DFT results

Formula, Symmetry, Functional, Bulk modulus [GPa], lab value
α-GeTe, No. 160, "r²SCAN0, Reuss's bound, as under hydrostatic pressure", 26, bulk modulus = 49.9 GPa